DFT results

The (11-20) facet of Ag2AuIn [P3m1] (6.0 Å slab) was studied in WC (remark: doubtful), where its density of states within about 0.2 eV of the Fermi level equals 0.353 states/eV per atom. The (100) facet of SrAu2Ag2 [I4/mmm] (8.3 Å slab) was studied in PBEsol, where its mean distance to the nearest neighbour equals 2.795 Å, its distance between the film's outermost nuclei equals 6.455 Å and its shortest distance between two atoms equals 2.661 Å. GdAgSi [P-62m] was studied in r2SCAN, where its energy of formation equals -0.58 eV per atom. The (010) facet of CuGa2AsSe2 [Cmc2_1] (6.8 Å slab) was studied in HSE06, where its ionization potential equals 5.63 eV. Within GW (G₀W₀@r2SCAN), the (010) surface of GaAl2B2N5 [Imm2] (14.3 Å film) is found to have a theoretical smallest direct gap of 3.533 eV. Nb2MoWSe8 [Pm] was studied in PET-MAD-S 1.6 (machine-learned potential) (remark: doubtful: it includes the strain energy of another functional's geometry), where its energy of formation equals -0.82 eV per atom. Within r2SCAN, a neutral In vacancy in Y3AgIn3Ge2 [P31m] (27-atom cell) is found to have a mean outward shift of the defect site's first shell of neighbours of -0.042 Å and a largest shift of a host atom of 0.150 Å. A Cl_S center (2-fold site) in KAsS3 [P1] (1/18 substitution) was studied in LDA, where its net spin moment of the cell equals 1 μB and its largest spin moment on one atom equals 0.307 μB. A (11-20) thin film of Y2PtTe (ca. 10 Å thick, in the ordered crystal's own setting) was studied in HSEsol+SOC, where its density of states within about 0.2 eV of the Fermi level equals 0.422 states/eV per atom. The (11-20) surface of Hf3C2 [R-3m] (8.2 Å film) was studied in PET-OMAD-S (machine-learned potential), where its surface energy equals 2.81 J/m². Co2Ni3Si10 [I4/mmm] was studied in PBEsol, where its bulk modulus equals 178 GPa. Within MACE-MPA-0+D3(BJ) (machine-learned potential), CaMgSbI [R-3m] is found to have an energy of formation of -1.18 eV per atom.